First-principles data

Calculations on Sr6TiO8 (Fm-3m) with r²SCAN yield a band edge's slope at 300 K (valence edge at a fixed lattice) of 0.53 meV/K, a band edge's zero point shift (valence edge at a fixed lattice) of 312 meV and a band edge's shift at 300 K (valence edge at a fixed lattice) of 390 meV.
With r²SCAN, we obtain for Hf$_{3}$SnO$_{8}$ (P2) a band edge's slope at 300 K (conduction edge at a fixed lattice) of -0.19 meV/K, a band edge's zero point shift (conduction edge at a fixed lattice) of -215 meV and a band edge's shift at 300 K (conduction edge at a fixed lattice) of -241 meV.
Calculations on Hf2TiO6 (P42/mnm) with r²SCAN yield a band edge's slope at 300 K (valence edge at a fixed lattice) of 0.21 meV/K, a band edge's zero point shift (valence edge at a fixed lattice) of 244 meV and a band edge's shift at 300 K (valence edge at a fixed lattice) of 275 meV.
With r²SCAN, we obtain for wurtzite AlN (P63mc) a band edge's slope at 300 K (valence edge at a fixed lattice) of 0.19 meV/K, a band edge's zero point shift (valence edge at a fixed lattice) of 206 meV and a band edge's shift at 300 K (valence edge at a fixed lattice) of 234 meV.
With r²SCAN, we obtain for CuPt-ordered InGaP2 (R3m) a band edge's slope at 300 K (valence edge at a fixed lattice) of 0.13 meV/K, a band edge's zero point shift (valence edge at a fixed lattice) of 26 meV and a band edge's shift at 300 K (valence edge at a fixed lattice) of 54 meV.
With r²SCAN, we obtain for CdZn$_{2}$O$_{3}$ (Cc) a band edge's slope at 300 K (valence edge at a fixed lattice) of 0.17 meV/K, a band edge's zero point shift (valence edge at a fixed lattice) of 106 meV and a band edge's shift at 300 K (valence edge at a fixed lattice) of 136 meV.
Calculations on Ag$_{2}$ZnSiS$_{4}$ (Pc) with r²SCAN yield a band edge's slope at 300 K (valence edge at a fixed lattice) of 0.17 meV/K, a band edge's zero point shift (valence edge at a fixed lattice) of 53 meV and a band edge's shift at 300 K (valence edge at a fixed lattice) of 85 meV.
Calculations on tetraboron carbide (Cm) with r²SCAN yield a band edge's slope at 300 K (conduction edge at a fixed lattice) of -0.12 meV/K, a band edge's zero point shift (conduction edge at a fixed lattice) of -114 meV and a band edge's shift at 300 K (conduction edge at a fixed lattice) of -128 meV.
Calculations on CaWO4 (I41/a) with r²SCAN yield a band edge's slope at 300 K (conduction edge at a fixed lattice) of -0.54 meV/K, a band edge's zero point shift (conduction edge at a fixed lattice) of -385 meV and a band edge's shift at 300 K (conduction edge at a fixed lattice) of -467 meV.
With r²SCAN, we obtain for alpha-germanium(II) selenide a band edge's slope at 300 K (conduction edge at a fixed lattice) of -0.11 meV/K, a band edge's zero point shift (conduction edge at a fixed lattice) of -22 meV and a band edge's shift at 300 K (conduction edge at a fixed lattice) of -45 meV.
With r²SCAN, we obtain for herzenbergite (stannous sulfide) a band edge's slope at 300 K (conduction edge at a fixed lattice) of -0.28 meV/K, a band edge's zero point shift (conduction edge at a fixed lattice) of -41 meV and a band edge's shift at 300 K (conduction edge at a fixed lattice) of -104 meV.
Calculations on magnesium germanium diphosphide (I$\bar{4}$2d) with r²SCAN yield a band edge's slope at 300 K (conduction edge at a fixed lattice) of -0.21 meV/K, a band edge's zero point shift (conduction edge at a fixed lattice) of -40 meV and a band edge's shift at 300 K (conduction edge at a fixed lattice) of -82 meV.
Calculations on chalcopyrite MgSiP2 (I-42d) with r²SCAN yield a band edge's slope at 300 K (valence edge at a fixed lattice) of 0.20 meV/K, a band edge's zero point shift (valence edge at a fixed lattice) of 50 meV and a band edge's shift at 300 K (valence edge at a fixed lattice) of 87 meV.
With r²SCAN, we obtain for black zinc diphosphide a band edge's slope at 300 K (conduction edge at a fixed lattice) of -0.16 meV/K, a band edge's zero point shift (conduction edge at a fixed lattice) of -37 meV and a band edge's shift at 300 K (conduction edge at a fixed lattice) of -66 meV.
Calculations on indium(II) sulfide (Pnnm) with r²SCAN yield a band edge's slope at 300 K (conduction edge at a fixed lattice) of -0.38 meV/K, a band edge's zero point shift (conduction edge at a fixed lattice) of -55 meV and a band edge's shift at 300 K (conduction edge at a fixed lattice) of -139 meV.
With r²SCAN, we obtain for ottemannite Sn2S3 (Pnma) a band edge's slope at 300 K (conduction edge at a fixed lattice) of -0.31 meV/K, a band edge's zero point shift (conduction edge at a fixed lattice) of -79 meV and a band edge's shift at 300 K (conduction edge at a fixed lattice) of -138 meV.
With r²SCAN, we obtain for CaCu$_{2}$S$_{2}$ (P$\bar{3}$m1) a band edge's slope at 300 K (conduction edge at a fixed lattice) of -0.01 meV/K, a band edge's zero point shift (conduction edge at a fixed lattice) of -31 meV and a band edge's shift at 300 K (conduction edge at a fixed lattice) of -23 meV.
With r²SCAN, we obtain for Ga2TeS2 (I41md) a band edge's slope at 300 K (conduction edge at a fixed lattice) of -0.40 meV/K, a band edge's zero point shift (conduction edge at a fixed lattice) of -66 meV and a band edge's shift at 300 K (conduction edge at a fixed lattice) of -148 meV.
With r²SCAN, we obtain for ScGaO$_{3}$ (C2/c) a band edge's slope at 300 K (valence edge at a fixed lattice) of 0.41 meV/K, a band edge's zero point shift (valence edge at a fixed lattice) of 306 meV and a band edge's shift at 300 K (valence edge at a fixed lattice) of 367 meV.
Calculations on chalcopyrite-ordered GaSb$_{0.5}$As$_{0.5}$ with r²SCAN yield a band edge's slope at 300 K (conduction edge at a fixed lattice) of -0.09 meV/K, a band edge's zero point shift (conduction edge at a fixed lattice) of -9 meV and a band edge's shift at 300 K (conduction edge at a fixed lattice) of -30 meV.
Calculations on CsAuSe$_{3}$ (C2/c) with r²SCAN yield a band edge's slope at 300 K (valence edge at a fixed lattice) of 0.25 meV/K, a band edge's zero point shift (valence edge at a fixed lattice) of 29 meV and a band edge's shift at 300 K (valence edge at a fixed lattice) of 90 meV.
Calculations on BaSbF$_{5}$ (Pbcm) with r²SCAN yield a band edge's slope at 300 K (conduction edge at a fixed lattice) of -0.75 meV/K, a band edge's zero point shift (conduction edge at a fixed lattice) of -252 meV and a band edge's shift at 300 K (conduction edge at a fixed lattice) of -389 meV.
With r²SCAN, we obtain for InAl7N8 (Cm) a band edge's slope at 300 K (valence edge at a fixed lattice) of 0.22 meV/K, a band edge's zero point shift (valence edge at a fixed lattice) of 191 meV and a band edge's shift at 300 K (valence edge at a fixed lattice) of 221 meV.
With r²SCAN, we obtain for HfSiO4 (I41/amd) a band edge's slope at 300 K (conduction edge at a fixed lattice) of -0.25 meV/K, a band edge's zero point shift (conduction edge at a fixed lattice) of -307 meV and a band edge's shift at 300 K (conduction edge at a fixed lattice) of -341 meV.
With r²SCAN, we obtain for 3R-MoS2 (R3m) a band edge's slope at 300 K (conduction edge at a fixed lattice) of -0.19 meV/K, a band edge's zero point shift (conduction edge at a fixed lattice) of -43 meV and a band edge's shift at 300 K (conduction edge at a fixed lattice) of -76 meV.
With r²SCAN, we obtain for ordered Cd$_{0.75}$Zn$_{0.25}$Se (P$\bar{4}$3m) a band edge's slope at 300 K (valence edge at a fixed lattice) of 0.17 meV/K, a band edge's zero point shift (valence edge at a fixed lattice) of 33 meV and a band edge's shift at 300 K (valence edge at a fixed lattice) of 70 meV.
With r²SCAN, we obtain for silver indium disulfide (R$\bar{3}$m) a band edge's slope at 300 K (valence edge at a fixed lattice) of 0.18 meV/K, a band edge's zero point shift (valence edge at a fixed lattice) of 47 meV and a band edge's shift at 300 K (valence edge at a fixed lattice) of 81 meV.
With r²SCAN, we obtain for B3 beryllium selenide a band edge's slope at 300 K (conduction edge at a fixed lattice) of -0.14 meV/K, a band edge's zero point shift (conduction edge at a fixed lattice) of -78 meV and a band edge's shift at 300 K (conduction edge at a fixed lattice) of -99 meV.
Calculations on MgHgSi$_{2}$P$_{4}$ (I$\bar{4}$) with r²SCAN yield a band edge's slope at 300 K (valence edge at a fixed lattice) of 0.20 meV/K, a band edge's zero point shift (valence edge at a fixed lattice) of 47 meV and a band edge's shift at 300 K (valence edge at a fixed lattice) of 84 meV.
With r²SCAN, we obtain for magnesium aluminium oxide spinel a band edge's slope at 300 K (conduction edge at a fixed lattice) of -0.22 meV/K, a band edge's zero point shift (conduction edge at a fixed lattice) of -241 meV and a band edge's shift at 300 K (conduction edge at a fixed lattice) of -270 meV.
With r²SCAN, we obtain for SrSi$_{2}$O$_{5}$ (Cmce) a band edge's slope at 300 K (conduction edge at a fixed lattice) of -0.34 meV/K, a band edge's zero point shift (conduction edge at a fixed lattice) of -250 meV and a band edge's shift at 300 K (conduction edge at a fixed lattice) of -304 meV.
With r²SCAN, we obtain for Al$_{4}$SiC$_{4}$ (P6$_{3}$mc) a band edge's slope at 300 K (conduction edge at a fixed lattice) of -0.16 meV/K, a band edge's zero point shift (conduction edge at a fixed lattice) of -100 meV and a band edge's shift at 300 K (conduction edge at a fixed lattice) of -123 meV.